DFT results

zinc-blende SiC, Cr interstitial, q = +1, 5 unpaired spins by HSE06 (partly with r²SCAN force constants) + T-matrix (remark: not checked against measurements; the defect's scattering is probably a little low; a charged defect's resonance can depend on the cell's size; leaves out scattering by the defect's spin or reorientation) -> lowest frequency of resonant phonon scattering, identified from phase shifts, sharp or broad 6.9 THz